HSE06 hybrid DFT predicts that Ti₂NaRbO₅ [No. 8] has a calculated least direct gap of 5.16 eV.
r2SCAN+U+rVV10 predicts that Co₂Sr₂O₅ [No. 26] has a magnetic moment of 0.00 μB/atom.
r2SCAN meta-GGA gives Y2AgGa3 [P3m1] a volume of 20.9 Å³/atom.
HSE06 hybrid DFT gives LiBF4 [R-3] a calculated band gap of 11.13 eV.
r2SCAN+rVV10 gives Cs₂Te [No. 62] a shear modulus of 5 GPa and a Young's modulus of 12 GPa.
r2SCAN+rVV10 gives CsPSe₄ [No. 12] a density of 3.30 g/cm³, an energy above competing phases of 55 meV/atom and a cohesive energy of 3.04 eV/atom.
r2SCAN+rVV10 predicts that In₃CsAs₂Te₂ [No. 119] has a formation energy of -0.62 eV/atom.
r2SCAN+rVV10 gives famatinite-type Cu₃AsSe₄ a shear modulus of 26 GPa and a Young's modulus of 70 GPa. As measured, Cu3AsSe4 (I-42m) has a shear modulus of 25.2 GPa (298 K, ultrasound) and a Young's modulus of 70 GPa (298 K).